{"formula": "RbInBr4", "sg": "P21/c", "xc": "r2SCAN meta-GGA", "unit cell dimension a [Å]": 8.022, "b [Å]": 7.271, "lattice parameter c [Å]": 7.266, "mass density [g/cm3]": 4.093, "mean distance to the closest neighbouring atom [Å]": 2.762, "β angle of the conventional unit cell [degrees]": 95.52}
{"formula": "ZnSnP2 (zinc tin phosphide)", "sg": "P-4m2", "case": "Te substitutional on P (Te(P)), 1 in 16", "xc": "DFT (PBE)", "unit cell dimension a [Å]": 4.094, "lattice parameter c [Å]": 5.717, "mean dopant–neighbour distance over the 4 closest atoms [Å]": 2.791, "volume change per atom [%]": 3.253}
{"formula": "ordered Sn0.5Ge0.5S0.5Se0.5", "sg": "R3m", "xc": "DFT (PBEsol)", "unit cell dimension a [Å]": 3.977, "lattice parameter c [Å]": 19.86}
{"formula": "InAlS3", "sg": "R32", "case": "Sn substituting for In, 1 in 6", "xc": "DFT (PBE)", "unit cell dimension a [Å]": 6.407, "lattice parameter c [Å]": 17.14, "mean dopant–neighbour distance over the 6 closest atoms [Å]": 2.702, "volume change per atom [%]": 0.893}